crystal & symmetry & system & method & remark & result \\
\hline
AgCuHgSnSe4 & Ama2 & - & LDA & - & formation energy -0.1 eV per atom \\
Hf$_4$SiC$_5$ & R3m & - & HSE06 & - & theoretical band gap 0.0 eV \\
Rb2LaBiS4 & P2/m & at 1 GPa & rSCAN & - & electron effective mass 0.42 electron masses \\
SnIr$_7$ & Fm$\bar{3}$m & - & r²SCAN & - & volume 15 Å³ per atom \\
AlInMgTe$_4$ & I$\bar{4}$ & - & PBEsol & - & static dielectric constant 11 \\
FeMn$_4$Hf$_5$ & P4/mmm & - & LDA & doubtful & lowest optical phonon at the zone centre (negative if imaginary) 41.30 cm⁻¹ \\
BiAg$_6$Au$_2$ & Immm & - & r²SCAN & doubtful: the k-mesh, or the interpolation on it, may be too coarse & lattice constant a 3.093 Å; lattice constant b 8.897 Å; lattice constant c 12.30 Å; longest distance from Bi to its first shell of neighbours 3.093 Å \\
AgPdPt$_2$Mg$_4$ & R$\bar{3}$m & - & HSE06 & - & theoretical band gap 0.0 eV \\
pyrite-type SiN$_2$ & - & uniaxial strain ε = +1.2% along [001] & mBEEF & doubtful & hole mass (harmonic mean over directions) 0.708 m_e \\
AlCuOSe & P4/nmm & - & HSE06 & - & theoretical band gap 0.0 eV \\
Ir$_2$Te & P6$_3$/mmc & - & r²SCAN & - & theoretical band gap 0.0 eV \\
Ga$_3$AlSi$_4$O$_{14}$ & P1 & - & r²SCAN & doubtful: it includes the strain energy of another functional's geometry & formation energy -2.7 eV per atom \\